First-principles data

ZnGaAlSe4 (I-4) | PBEsol | lowest Γ-point phonon frequency excluding acoustic modes (imaginary reported as negative): 78.51 cm^-1 | mean electronic dielectric constant ε_∞: 7.249 | n_∞ (orientational average): 2.692 | optical anisotropy Δn (n_e − n_o): 0.026